HSE06 gives the Si¹⁺–O–Si⁴⁺ pathway for silicon migration (across 28, Si–O–Si angle of 150°) in model A of the interface between (110) silicon and SiO2 a formation energy referenced to the atom in crystalline Si of 2.24 eV, a reaction energy of the hop of 1.07 eV and a migration barrier height ΔE_m of 2.49 eV.
PET-MAD (a learned potential) predicts that P diffusing along the O-Si(IV)-O linkage in vitreous SiO2 (model A, around site 79, Si-O-Si bridging angles 137° and 138°) has a formation energy referenced to the atom in crystalline Si of 3.37 eV and a reaction energy of the hop of 0.047 eV.
PET-MAD (a learned potential) gives the Si hop at the Si(001)/SiO2 interface (model A, path 19 across C_(Si²⁺)–O–Si⁴⁺, θ(Si–O–Si) = 144°) a formation energy referenced to the atom in crystalline Si of 1.36 eV and a reaction energy of the hop of 2.07 eV.
PET-MAD (a learned potential) gives Ge hopping along Si⁴⁺-O-Si⁴⁺ in amorphous SiO2 with an oxygen vacancy (across 47: Si-O-Si 167°) a formation energy referenced to the atom in crystalline Si of 3.73 eV and a reaction energy of the hop of -0.300 eV.